Calculated properties

tetragonal Ti₂Ir₂NiCuAl₂ (P4̄m2) by HSE => volume 13.7 Å³ per atom
trigonal ordered Cd₀.₅Mg₀.₅S₀.₂₅Te₀.₇₅ (P3m1) by r²SCAN (remark: without LO-TO splitting) => highest zone-center phonon 295 cm⁻¹
tetragonal ordered HgS₀.₅Se₀.₅ (I4₁/amd), at 2 GPa by optB88-vdW => density of states within about 0.2 eV of the Fermi level 0.468 states/eV per atom
Al4SiGe3P4 (Cm), +2% biaxial strain in the (001) plane, other dimensions held by r²SCAN (remark: without LO-TO splitting) => highest zone-center phonon 419 cm⁻¹
CdHg3SeTe3 (Amm2) by HSE => calculated smallest direct gap 0.186 eV
B4P2AsSb (Pmm2), at 20 GPa by r²SCAN => longest distance from P to its first shell of neighbours 1.942 Å, change in volume -10.63 %
Ti5S2Se6Te2 (P3m1), +2% biaxial strain in the (0001) plane by rVV10 (remark: without LO-TO splitting) => highest zone-center phonon 323 cm⁻¹
orthorhombic GaAlNAs (P222₁), -2% biaxial strain in the (010) plane by HSE => calculated band gap 0.00 eV
tetragonal magnesium nickel phosphide MgNiP (I4/mmm) by PET-OMat-S (machine-learned potential) => formation energy -0.58 eV per atom
tetragonal AlP (aluminum phosphide) (P4₂/mnm), +3% uniaxial strain along [001] by r²SCAN => lowest optical phonon at the zone centre (negative if imaginary) 57.06 cm⁻¹, mean lattice thermal conductivity at 300 K 55.66 W/(m K), lattice thermal conductivity across the c axis at 300 K 45.83 W/(m K), lattice thermal conductivity along the c axis at 300 K 75.30 W/(m K), mean lattice thermal conductivity at 300 K with a single isotope of each element 55.66 W/(m K); vs expt.: unstrained AlP (F-43m): thermal conductivity = 0.9 W/(cm K) (300 K); unstrained AlP (cubic, F-43m): thermal conductivity = 92 W/(m K); unstrained AlP (zincblende, F-43m): thermal conductivity = 0.9 W/(cm K), or 90 W/(m K)
hexagonal close-packed rhodium metal, at 12 GPa by LDA => resistivity times mean free path, ρλ (along c) 2.552 10⁻¹⁶ Ω m²
rhombohedral CuInAl₃GaO₈ (R3m), -1% biaxial strain in the (0001) plane by M06 => calculated band gap 2.29 eV